Computed values

r2SCAN gives VF2Cl2 (P2/c, monoclinic) (3 GPa) a magnetic moment of 0.20 μB/atom.
r2SCAN+D3(BJ) predicts that VHfSe2Te2 (P2/m, monoclinic) (fixed HfZrSe2Te2 cell) has a magnetic moment of 0.21 μB/atom.
PBEsol gives Rh4FeGe3 (P4/mmm, tetragonal) a magnetic moment of 0.46 μB/atom.
HSE06 gives Mn2FePd (Pmm2) (at 4 GPa) a magnetic moment of 2.98 μB/atom.
PBEsol predicts that Fe2Pb2OS2F2 (I4/mmm, tetragonal) (6 GPa) (remark: doubtful: two programs disagree under PBEsol) has a magnetic moment of 0.64 μB/atom.
PBEsol predicts that AgPd3Fe2 (P4/mmm, tetragonal) has a magnetic moment of 1.13 μB/atom.
optB88-vdW predicts that Cu3V (Pm-3m, cubic) has a magnetic moment of 0.77 μB/atom.
PBEsol predicts that V3NbLu4Si4 (I-42m, tetragonal) (remark: doubtful: two programs disagree under PBEsol) has a magnetic moment of 0.13 μB/atom.
LDA gives GaTiSr2N (P4/mmm, tetragonal) a magnetic moment of 0.16 μB/atom.
r2SCAN gives CoFrF6 (R-3, rhombohedral) (fixed FrRhF6 cell) a magnetic moment of 0.25 μB/atom.
PBEsol gives lithium nickel oxide (P21/c, monoclinic) a magnetic moment of 0.25 μB/atom.
r2SCAN-L predicts that Cr2TaS6 (C2/m, monoclinic) has a magnetic moment of 0.56 μB/atom.